First-principles data

formula  symmetry  case  lab value  theory  remark  result
BaZnOTe  P63mc  -  -  r²SCAN and r²SCAN+rVV10  signs depend on the cell's orientation  Pockels coefficient (r33) -5.09 pm/V; Pockels coefficient (r13) 0.14 pm/V; Pockels coefficient (r51) 0.10 pm/V
CrO$_{3}$Sc  Pnma  absolute temperature 300 K  -  r²SCAN+U  -  median free path (heat carriers) 22 nm; median speed (heat carriers) 4.1 km/s; median lifetime (heat carriers) 4.1 ps
B-Nb$_{2}$O$_{5}$  C2/c  absolute temperature 300 K  Nb2O5 (amorphous): thermal conductivity 1.1 W/(m K) (film, 298 K, after heating to 500 C, picosecond thermoreflectance)  r2SCAN  -  lattice thermal conductivity 7.0 W/(m K); isotopically pure lattice thermal conductivity 7.0 W/(m K); lattice thermal conductivity in 100 nm grains 5.0 W/(m K); lattice thermal diffusivity 2.7 mm²/s; isochoric heat capacity 2.56 MJ/(m³ K); heat capacity weighted anharmonic linewidth percent of frequency 2.1
Li$_{2}$NiO$_{8}$W$_{2}$  P$\bar{1}$  -  -  r²SCAN+U and HSE06  -  highest polar longitudinal frequency 969 cm-1
KHoBeF6  P21/m  at 300 K  -  r2SCAN  -  median free path (heat carriers) 4.6 nm; median speed (heat carriers) 2.2 km/s; median lifetime (heat carriers) 1.7 ps
alpha-AgSbS2  C2/c  -  -  r2SCAN  -  rms displacement at 298 K (S, a) 0.130 Å; rms displacement at 298 K (S, b) 0.154 Å; rms displacement at 298 K (S, c) 0.134 Å
CuPZr$_{4}$  P4/mcc  -  -  r2SCAN  -  phonon energy below which half of the resistivity at 77 K lies 15 meV
RbTe$_{2}$Y  P6$_{3}$/mmc  electrons in the conduction band  -  HSE06 + spin-orbit coupling  -  Seebeck coefficient at 900 K (doping 1e+18 per cm³) -674 μV/K; Seebeck coefficient at 900 K (doping 1e+19 per cm³) -476 μV/K; Seebeck coefficient at 900 K (doping 1e+20 per cm³) -281 μV/K; Seebeck coefficient at 900 K (doping 1e+21 per cm³) -115 μV/K
BaGeO$_{6}$Te  P$\bar{6}$c2  -  -  HSE06  -  electronic permittivity 3.15; refractive index 1.77; birefringence 0.107; reflectance below the gap 0.078; electronic polarisability 13.1 Å³ per formula unit
GeMg$_{2}$P$_{4}$Sn  I$\bar{4}$  absolute temperature 300 K  -  r2SCAN  -  lattice thermal conductivity (a) 18 W/(m K); lattice thermal conductivity (b) 18 W/(m K); lattice thermal conductivity (c) 19 W/(m K)
PtSe  P4$_{2}$/m  -  -  r2SCAN  -  mean longitudinal polar phonon 15 meV
NaPSn  P6$_{3}$mc  -  -  r2SCAN  -  powder d 14.2 pm/V; largest d with pump and harmonic polarised alike 29.6 pm/V; Miller ratio 0.028 pm/V
BaO$_{6}$TaV  P3  free holes  -  HSE06 + spin-orbit coupling  -  Seebeck coefficient at 300 K (doping 1e+18 per cm³) 606 μV/K; Seebeck coefficient at 300 K (doping 1e+19 per cm³) 410 μV/K; Seebeck coefficient at 300 K (doping 1e+20 per cm³) 230 μV/K; Seebeck coefficient at 300 K (doping 1e+21 per cm³) 135 μV/K
Ba$_{4}$OSe$_{3}$  Pmm2  -  -  r²SCAN and r²SCAN+rVV10  has imaginary modes  electronic permittivity 4.62; refractive index 2.15; birefringence 0.006; reflectance below the gap 0.133; electronic polarisability 34.4 Å³ per formula unit; highest polar longitudinal frequency 329 cm-1
AgBi$_{2}$O$_{8}$Ru  Cmmm  absolute temperature 600 K  -  r2SCAN  metallic, and in good metals electrons carry most of the heat; the lattice part leaves out scattering by electrons, so may be too high  lattice thermal conductivity (a) 4.3 W/(m K); lattice thermal conductivity (b) 3.1 W/(m K); lattice thermal conductivity (c) 3.5 W/(m K)
half-Heusler HfNiSn  -  -  -  r2SCAN  -  highest mode slope 2.9 cm-1/GPa; highest mode Gruneisen parameter 1.79; least Gruneisen parameter of modes from 50 cm-1 1.73; bulk modulus 138 GPa